Computed values

At the hybrid DFT (HSE06) level, CuIn (P63/mmc, no. 194) shows a D(E) averaged from about 0.2 eV below to about 0.2 eV above EF of 0.384 states/eV per atom and a mean Fermi velocity ⟨vF⟩ of 11.98 10⁵ m/s.
At the DFT (r2SCAN) level, Cu6InAl (P-6m2) shows an E_form of -0.08 eV/atom.
According to DFT-PBEsol, SrAgI3Br3 (P1, no. 1) has an E_form of -0.97 eV/atom.
According to DFT (r2SCAN), SnSi7 (Pm, no. 6) has an atomic volume of 21.7 Å³ per atom.
At the rev-vdW-DF2 level, ZrNbSi2Sb2 (P4mm, no. 99) shows a D(E) averaged from about 0.2 eV below to about 0.2 eV above EF of 0.298 states/eV per atom.
At the MS1 level, Si3GeO8 (Pmmm) shows an atomic volume of 8.2 Å³ per atom.
At the r2SCANh level, NiPtBr6 (R-3) (remark: not the ground state) shows a theoretical band-gap energy of 1.46 eV.
At the rVV10 level, Ca2Ge4AsP3 (Pm, no. 6) shows an incompressibility of 47 GPa.
At the DFT-PBEsol level, Ga2CS (P-4m2, no. 115) (remark: doubtful: two programs disagree under PBEsol) shows a theoretical band-gap energy of 0.29 eV.
According to DFT (r2SCAN), elpasolite Cs2KAlF6 (Fm-3m, no. 225) has an atomic volume of 17.4 Å³ per atom.
At the optB88-vdW level, ZnSc4Zr (P4/mmm, no. 123) shows an E_form of -0.11 eV/atom.
At the DFT (r2SCAN) level, SrAg2Se2 (I4/mmm, no. 139) shows an E_form of -0.95 eV/atom.
At the r2SCAN+D3(BJ) level, BaSrZnCd3Al2Si2 (P1, no. 1) shows a D(E) averaged from about 0.4 eV below to about 0.4 eV above EF of 0.256 states/eV per atom and a mixing enthalpy with respect to C2 Sr2ZnCd3Al2Si2 and C2 Ba2ZnCd3Al2Si2 of 4.666 meV per atom.
According to HSE06+D3(BJ), AuAsSe (Cm, no. 8) has a frequency of the lowest Γ-point optical mode (negative values denote imaginary frequencies) of 68.51 cm-1.
According to DFT (LDA), TaVPd2Si4 (P4/mmm) has an atomic volume of 13.4 Å³ per atom.
According to r2SCAN+D4, Mg6TeS5 (Cm, no. 8) (remark: doubtful) has a hole conductivity effective mass (directional harmonic mean) of 0.991 m0.
At the hybrid DFT (HSE06) level, LaBiSc2O6 (R3, no. 146) shows a theoretical band-gap energy of 4.32 eV.
According to vdW-DF-cx, BaCa2S3 (P-3m1, no. 164) has an electron band mass of 0.42 m0.
According to DFT (r2SCAN), CdHfN2 (R-3m, no. 166) (+1.6% biaxial strain in the (0001) plane, other dimensions held) has a mean nearest-neighbour distance of 2.300 angstrom, a shortest Cd–neighbor distance in the first coordination shell of 2.491 angstrom and a longest center-to-vertex distance in the Cd coordination polyhedron of 2.491 angstrom.
According to r2SCAN+rVV10+SOC, PbHg2ZnS4 (I-42m, no. 121) has an atomic volume of 25.4 Å³ per atom.
At the DFT-PBEsol level, EuP2O4I (P4/mmm, no. 123) shows a density of 5.702 g/cm^3, a mean nearest-neighbour distance of 2.160 angstrom, an a-axis length of 3.525 angstrom, a cell parameter along the c axis of 9.488 angstrom and a P-site bond length averaged over the 4 nearest neighbours of 1.903 angstrom.
At the EV93 level, Ge4SSeTe2 (R3m, no. 160) shows an electron band mass of 0.23 m0.
According to PET-OMAD-S (machine-learned potential), Zr2CN4 (P-3m1) (remark: without LO-TO splitting) has an ω_max(Γ) of 2071 cm-1.
At the DFT (LDA) level, Ti2FeH2 (I4/mmm, no. 139) shows an E_form of -0.60 eV/atom.